Simulation summary

transition-state theory on r²SCAN+rVV10 (no better than guessing on published processes) gives the initial uptake of MoCl5 after the inhibitor C6H6 (100 Pa; a full layer wherever it stays) on pristine Mo(110) compared with an amorphous Si3N4 surface carrying 4.3 NH2 and 4.3 NH groups per nm² (precursor at 10 Pa) (remark: this method missed its lab check on sticking probabilities; first steps on ideal surfaces, not a film's selectivity; one patch of a glass that a learned potential made; the slab has a lower form; this approach missed its lab check on selectivity; uptake on Mo(110) may be too high; uptake on Si3N4 may be too high) an orders of magnitude by which uptake on Mo(110) is faster than on Si3N4 at 250 °C of 0.0, an orders of magnitude by which uptake on Mo(110) is faster than on Si3N4 at 400 °C of 0.1 and an orders of magnitude by which uptake on Mo(110) is faster than on Si3N4 at 550 °C of 0.5.